Simulation summary

compound, symmetry, functional, energy of formation [eV/atom]
Cs2KMoBrCl5, I4mm, r2SCAN meta-GGA, -1.86
CoNi₂Si₄, "R3̄m, #166", r2SCAN meta-GGA, -0.31